{"formula": "gas-phase reaction NbOF3 → NbOF2 + F", "xc": "PBE0-D3(BJ)", "remark": "not checked against measurements", "bond strength as the dissociation enthalpy at T = 298 K [kJ mol⁻¹]": 593.6, "ΔS_rxn at 298 K and 1 bar [J/(mol K)]": 155}
{"formula": "a-InGaO (In:Ga = 1:5)", "case": "Ga atom (bonded to 4 O and 1 H; to 4 O without the defect; 1.83 Å from the defect) at interstitial H (charge -1; as H on metal; nearest metals Ga at 1.7 Å, Ga at 1.8 Å, Ga at 2.3 Å, Ga at 2.8 Å and In at 3.3 Å)", "xc": "HSE06 on r2SCAN geometries", "remark": "such values missed their lab check; a learned potential made the glass; usually not the lowest form at this charge", "⁷¹Ga quadrupole coupling constant (C_Q) [MHz]": -19.4}
{"formula": "Na2Ca2Ta3O10", "sg": "I4/mmm", "case": "r2SCAN structure", "xc": "HSE06 hybrid DFT", "average carrier speed at the Fermi level [×10⁵ m/s]": 8.04}
{"formula": "the aqueous cleavage of the Si-N bond of Si(NH2)3-N(SiH3)2 (a cluster model of silicon nitride) by water (helped by NH4⁺)", "case": "3 further explicit waters, etchant at 1 mol/L, associative path", "xc": "LC-ωPBE-D3(BJ)/SMD//B3LYP-D4", "remark": "this method missed its lab check", "Gibbs energy of the seventh transition state relative to the separated reactants (Si-N breaks, 25 °C) [kJ/mol]": 17.4, "Gibbs free energy of the product complex relative to the separated reactants at 25 °C [kJ mol⁻¹]": -64.8}
{"formula": "the gas-phase dissociation AlH3(PH3)⁺ → AlH2(PH3) + H⁺", "xc": "ωB97M-V//ωB97X-D3(BJ)", "remark": "not checked against measurements", "0 K dissociation energy [eV]": 8.03}
{"formula": "amorphous In-Ga-Zn-O (In:Ga:Zn = 2:1:1)", "case": "O atom (bonded to 3 In and 1 Zn; 2.66 Å from the defect) at interstitial H (charge -1; as H on metal; nearest metals In at 1.9 Å, In at 1.9 Å, In at 2.9 Å, Zn at 3.3 Å and Ga at 3.4 Å)", "xc": "r2SCAN meta-GGA", "remark": "not checked against measurements; a learned potential made the glass; usually not the lowest form at this charge; without the cell's charged background, about 0.2 eV higher per unit of positive charge; with the core hole its sign may differ", "initial-state O 1s core-level binding energy shift relative to the O average in the defect-free film [eV]": 0.26, "change in the atom's initial-state O 1s binding energy on introducing the defect [eV]": -0.26}
{"formula": "amorphous WO₃ with 4.1 OH/nm² (model of the native oxide on W)", "case": "reaction O-H* + Hf(NMe2)4 → O-Hf(NMe2)3* + HNMe2 (Hf(NMe2)4 = tetrakis(dimethylamido)hafnium) at a full inhibitor layer of (dimethylamino)trimethylsilane (bound by SiMe3(NMe2) + H* → SiC3H9* + C2H7N; 2.7 per nm²), less one molecule per cell,, 1.46 nm² supercell, gas pressure 10 Pa", "xc": "transition-state theory on r2SCAN+rVV10", "remark": "not checked against measurements; from a constrained structure, not a true saddle; may be too low, as electrons probably enter the slab's coarsely sampled conduction band; one patch of a glass that a learned potential made; the top may be a constrained point on the way into the layer; with estimated vibrations", "Arrhenius activation energy at 250 °C, relative to the adsorbed state [eV]": 1.38, "log10 of the pre-exponential factor for the reaction from the adsorbed state in s⁻¹ at 250 °C": 9.6, "log10(k/s⁻¹) from the adsorbed state at 250 °C": -3.8, "log10 of the backward rate constant (s⁻¹) at 250 °C": 4.6, "log10 of the fraction of impinging molecules that react at 250 °C": -16.6}
{"formula": "clean (0001) surface of cobalt", "case": "reaction C6H6N* + H2O → aniline + OH* at a full inhibitor layer of aniline (bound by aniline → C6H6N* + ½ H2; 2.0 per nm²), 1.47 nm² supercell, gas pressure 10 Pa", "xc": "transition-state theory on rev-vdW-DF2//r2SCAN+rVV10", "remark": "r2SCAN+rVV10 missed its lab check on layers' densities and losses; an unconfirmed saddle; includes a rearrangement of the surface; the loss may only thin the layer; the reference surface isn't in its lowest form; the saddle covers only part of the step; the top comes before the co-reactant splits; with estimated vibrations", "lg(r_net / s⁻¹) per site, competing pathways excluded, T = 150 °C": -1.2, "lg(r_net / s⁻¹) per site, competing pathways excluded, T = 250 °C": 0.3, "lg(r_net / s⁻¹) per site, competing pathways excluded, T = 350 °C": 1.4, "lg(r_net / s⁻¹) per site, competing pathways excluded, T = 450 °C": 2.1}
{"formula": "HF + Si(OH)₃(AsH₂) → SiF(OH)₃ + AsH₃ (in water)", "case": "1 M undissociated species in pure water, implicit solvent only", "xc": "DLPNO-CCSD(T)/CBS//B3LYP-D4 plus ωB97M-V/SMD solvation", "remark": "checked against only a few measurements; the continuum hydrates HF too weakly", "Gibbs free energy of reaction at 25 °C [kJ mol⁻¹]": -125.3}
{"formula": "pristine platinum (111) surface", "case": "one impact of a neutral 14.3 eV Xe atom, incidence angle 45° from the surface normal, impact parameters 0.44 and 1.89 Å to two top-layer Pt atoms, slab at 0 K", "xc": "r2SCAN molecular dynamics", "remark": "one trajectory, not a mean", "maximum penetration depth of Xe below the topmost surface atom (negative if above it) [Å]": -1.58, "projectile–Pt d_min over the whole run [Å]": 1.96, "highest single-atom platinum recoil energy in the target [eV]": 5.91}
{"formula": "a-GaZnO (Ga:Zn = 1:2)", "case": "Zn atom (bonded to 4 O at 1.94 to 2.47 Å), pristine, quenched model 2", "xc": "HSE06 on r2SCAN geometries", "remark": "such values missed their lab check; a learned potential made the glass", "nuclear quadrupole coupling constant C_Q of ⁶⁷Zn [MHz]": 39.5}
{"formula": "first intermediate in the aqueous cleavage of the Ge-Ge bond of GeH(GeH3)2-GeH3 (a cluster model of germanium) by water", "case": "3 further explicit waters, in pure water, direct path with no adduct; at this point: with the bond broken and a new group on the center", "xc": "B3LYP-D4/C-PCM", "germanium–germanium separation along the bond to the leaving group [Å]": 4.232, "Ge–O bond distance (new bond) [Å]": 1.879, "∠(new ligand–central atom–leaving group) [deg]": 85}